Relaxed structures from a DFT study of CH3N(CH3)CH2CHNCH3 adsorbed on Al-terminated NiAl(100)

They can include metastable forms and reference structures, such as a clean host or a free molecule. Learned potentials proposed many of the starting structures, and made any amorphous part.

A slab (Al48C5H12N2Ni36), relaxed in rev-vdW-DF2 with the first 48 atoms held:
103
Lattice="10.3862 0 0 -3.9947 9.5872 0 0 0 25" pbc="T T F"
Al 1.997 0.4 6
Al 5.992 1.198 6
Al -0.399 1.997 6
Al 3.595 2.796 6
Al 7.59 3.595 6
Al 1.198 4.394 6
Al 5.193 5.193 6
Al -1.198 5.992 6
Al 2.796 6.791 6
Al 6.791 7.59 6
Al 0.399 8.389 6
Al 4.394 9.188 6
Ni 0 0 7.44
Ni 3.995 0.799 7.44
Ni 7.989 1.598 7.44
Ni 1.598 2.397 7.44
Ni 5.593 3.196 7.44
Ni -0.799 3.995 7.44
Ni 3.196 4.794 7.44
Ni 7.19 5.593 7.44
Ni 0.799 6.392 7.44
Ni 4.794 7.19 7.44
Ni -1.598 7.989 7.44
Ni 2.397 8.788 7.44
Al 1.997 0.4 8.881
Al 5.992 1.198 8.881
Al -0.399 1.997 8.881
Al 3.595 2.796 8.881
Al 7.59 3.595 8.881
Al 1.198 4.394 8.881
Al 5.193 5.193 8.881
Al -1.198 5.992 8.881
Al 2.796 6.791 8.881
Al 6.791 7.59 8.881
Al 0.399 8.389 8.881
Al 4.394 9.188 8.881
Ni 0 0 10.321
Ni 3.995 0.799 10.321
Ni 7.989 1.598 10.321
Ni 1.598 2.397 10.321
Ni 5.593 3.196 10.321
Ni -0.799 3.995 10.321
Ni 3.196 4.794 10.321
Ni 7.19 5.593 10.321
Ni 0.799 6.392 10.321
Ni 4.794 7.19 10.321
Ni -1.598 7.989 10.321
Ni 2.397 8.788 10.321
Al 2.792 6.798 11.738
Al 1.96 0.383 11.766
Al 6.008 1.234 11.793
Al -0.424 1.949 11.782
Al 3.61 2.831 11.755
Al 7.59 3.566 11.815
Al 1.211 4.412 11.755
Al 5.218 5.161 11.768
Al -1.206 5.984 11.77
Al 6.82 7.593 11.767
Al 0.375 8.398 11.761
Al 4.394 9.208 11.771
Ni 3.952 0.861 13.115
Ni 4.827 7.17 13.078
Ni 1.595 2.418 13.157
Ni -0.738 3.944 13.163
Ni 3.22 4.841 13.242
Ni 0.801 6.433 13.237
Ni 2.38 8.796 13.201
Ni 7.173 5.592 13.339
Ni -1.617 7.964 13.302
Ni 7.979 1.487 13.437
Ni 5.593 3.239 13.386
Ni 6.329 9.512 13.404
Al 2.025 0.45 14.562
Al 5.897 1.167 14.643
Al -0.359 2.003 14.621
Al 3.547 2.807 14.611
Al 7.654 3.58 14.645
Al 1.228 4.392 14.623
Al -1.136 5.909 14.553
Al 2.748 6.806 14.562
Al 0.367 8.469 14.588
Al 5.152 5.291 14.672
Al 6.851 7.567 14.714
Al 4.321 8.942 14.675
N 3.759 7.469 16.13
C 4.648 6.286 16.439
N 6.816 7.564 16.892
H 4.013 5.546 16.971
H 0.816 0.055 17.109
H -1.928 6.232 17.128
H 2.316 8.72 17.051
H 5.479 9.226 17.072
H -1.506 7.972 17.193
C 3.015 7.913 17.326
C 5.808 6.553 17.381
C 6.462 8.904 17.436
H 6.34 5.596 17.505
C -2.252 7.22 17.488
H 2.431 7.079 17.757
H 3.69 8.299 18.11
H 5.495 6.881 18.393
H 6.445 8.859 18.539
H -2.34 7.193 18.589

A slab (Al48C5H12N2Ni36), relaxed in rev-vdW-DF2 with the first 48 atoms held:
103
Lattice="10.3862 0 0 -3.9947 9.5872 0 0 0 25" pbc="T T F"
Al 1.997 0.4 6
Al 5.992 1.198 6
Al -0.399 1.997 6
Al 3.595 2.796 6
Al 7.59 3.595 6
Al 1.198 4.394 6
Al 5.193 5.193 6
Al -1.198 5.992 6
Al 2.796 6.791 6
Al 6.791 7.59 6
Al 0.399 8.389 6
Al 4.394 9.188 6
Ni 0 0 7.44
Ni 3.995 0.799 7.44
Ni 7.989 1.598 7.44
Ni 1.598 2.397 7.44
Ni 5.593 3.196 7.44
Ni -0.799 3.995 7.44
Ni 3.196 4.794 7.44
Ni 7.19 5.593 7.44
Ni 0.799 6.392 7.44
Ni 4.794 7.19 7.44
Ni -1.598 7.989 7.44
Ni 2.397 8.788 7.44
Al 1.997 0.4 8.881
Al 5.992 1.198 8.881
Al -0.399 1.997 8.881
Al 3.595 2.796 8.881
Al 7.59 3.595 8.881
Al 1.198 4.394 8.881
Al 5.193 5.193 8.881
Al -1.198 5.992 8.881
Al 2.796 6.791 8.881
Al 6.791 7.59 8.881
Al 0.399 8.389 8.881
Al 4.394 9.188 8.881
Ni 0 0 10.321
Ni 3.995 0.799 10.321
Ni 7.989 1.598 10.321
Ni 1.598 2.397 10.321
Ni 5.593 3.196 10.321
Ni -0.799 3.995 10.321
Ni 3.196 4.794 10.321
Ni 7.19 5.593 10.321
Ni 0.799 6.392 10.321
Ni 4.794 7.19 10.321
Ni -1.598 7.989 10.321
Ni 2.397 8.788 10.321
Al 1.989 0.402 11.746
Al 3.591 2.766 11.745
Al 5.985 1.165 11.766
Al -0.403 1.999 11.776
Al 7.602 3.612 11.753
Al 1.191 4.418 11.778
Al 5.208 5.214 11.756
Al -1.181 5.989 11.779
Al 2.802 6.803 11.795
Al 6.786 7.602 11.771
Al 0.41 8.384 11.774
Al 4.367 9.174 11.79
Ni 5.584 3.176 13.123
Ni 7.971 1.63 13.181
Ni 1.596 2.43 13.193
Ni 3.242 4.754 13.158
Ni 7.216 5.636 13.229
Ni -1.583 7.991 13.207
Ni 4.001 0.754 13.31
Ni -0.797 4.009 13.305
Ni 4.854 7.194 13.329
Ni 6.337 9.561 13.29
Ni 0.789 6.427 13.353
Ni 2.314 8.765 13.353
Al 1.949 0.435 14.488
Al 6.006 1.256 14.607
Al -0.416 2.004 14.627
Al 3.613 2.802 14.593
Al 7.538 3.599 14.584
Al 1.254 4.383 14.626
Al 5.225 5.131 14.594
Al 2.856 6.715 14.596
Al 4.333 9.227 14.618
Al -1.212 5.976 14.672
Al 6.84 7.607 14.714
Al 0.335 8.38 14.752
N -2.876 7.478 16.444
C -1.731 6.569 16.555
N 0.162 8.306 16.891
H 3.897 0.827 17.061
H -2.049 5.623 17.061
H -1.621 9.447 17.055
H 2.109 7.491 17.177
H 2.019 9.274 17.271
H 0.21 6.248 17.377
C -0.541 7.055 17.381
C -0.582 9.491 17.408
C 1.505 8.338 17.532
H 5.884 8.312 17.489
C 6.721 7.614 17.656
H 6.293 6.642 17.985
H -0.8 7.256 18.442
H -3.07 8.009 18.503
H -0.58 9.467 18.512
H 1.391 8.27 18.628

A slab (Al48C5H12N2Ni36), relaxed in rev-vdW-DF2 with the first 48 atoms held:
103
Lattice="10.3862 0 0 -3.9947 9.5872 0 0 0 25" pbc="T T F"
Al 1.997 0.4 6
Al 5.992 1.198 6
Al -0.399 1.997 6
Al 3.595 2.796 6
Al 7.59 3.595 6
Al 1.198 4.394 6
Al 5.193 5.193 6
Al -1.198 5.992 6
Al 2.796 6.791 6
Al 6.791 7.59 6
Al 0.399 8.389 6
Al 4.394 9.188 6
Ni 0 0 7.44
Ni 3.995 0.799 7.44
Ni 7.989 1.598 7.44
Ni 1.598 2.397 7.44
Ni 5.593 3.196 7.44
Ni -0.799 3.995 7.44
Ni 3.196 4.794 7.44
Ni 7.19 5.593 7.44
Ni 0.799 6.392 7.44
Ni 4.794 7.19 7.44
Ni -1.598 7.989 7.44
Ni 2.397 8.788 7.44
Al 1.997 0.4 8.881
Al 5.992 1.198 8.881
Al -0.399 1.997 8.881
Al 3.595 2.796 8.881
Al 7.59 3.595 8.881
Al 1.198 4.394 8.881
Al 5.193 5.193 8.881
Al -1.198 5.992 8.881
Al 2.796 6.791 8.881
Al 6.791 7.59 8.881
Al 0.399 8.389 8.881
Al 4.394 9.188 8.881
Ni 0 0 10.321
Ni 3.995 0.799 10.321
Ni 7.989 1.598 10.321
Ni 1.598 2.397 10.321
Ni 5.593 3.196 10.321
Ni -0.799 3.995 10.321
Ni 3.196 4.794 10.321
Ni 7.19 5.593 10.321
Ni 0.799 6.392 10.321
Ni 4.794 7.19 10.321
Ni -1.598 7.989 10.321
Ni 2.397 8.788 10.321
Al -0.408 2 11.746
Al 1.194 4.363 11.745
Al 2.009 0.394 11.774
Al 5.965 1.185 11.79
Al 3.588 2.763 11.766
Al 7.587 3.598 11.776
Al 5.205 5.211 11.753
Al -1.206 6.015 11.778
Al 2.811 6.812 11.757
Al 6.809 7.587 11.779
Al 0.405 8.4 11.795
Al 4.39 9.2 11.771
Ni 3.186 4.774 13.124
Ni 0.016 0.002 13.205
Ni 5.575 3.229 13.179
Ni -0.802 4.027 13.193
Ni 0.845 6.351 13.158
Ni 4.819 7.234 13.23
Ni 7.936 1.573 13.288
Ni 1.604 2.352 13.311
Ni 7.192 5.608 13.306
Ni 2.457 8.793 13.328
Ni 3.914 0.775 13.353
Ni -1.608 8.025 13.352
Al -0.447 2.031 14.489
Al 5.933 1.239 14.617
Al 3.61 2.854 14.607
Al 7.573 3.602 14.628
Al 1.216 4.399 14.593
Al 5.141 5.197 14.584
Al -1.143 5.981 14.626
Al 2.828 6.73 14.594
Al 0.459 8.312 14.595
Al 6.777 7.576 14.673
Al 4.443 9.206 14.712
Al 1.935 0.39 14.752
N 5.12 9.089 16.443
C 6.26 8.173 16.555
N 1.767 0.314 16.892
H -0.011 1.463 17.058
H 1.518 2.423 17.065
H 5.936 7.229 17.06
H -0.285 9.076 17.176
H 3.629 1.273 17.271
C 1.029 1.502 17.411
H -2.188 7.843 17.378
C -2.936 8.653 17.382
C 3.11 0.339 17.532
H 7.498 0.352 17.488
C 4.334 9.233 17.656
H 3.897 8.266 17.988
H -3.194 8.854 18.443
H 8.929 0.038 18.501
H 1.031 1.477 18.515
H 2.998 0.271 18.628
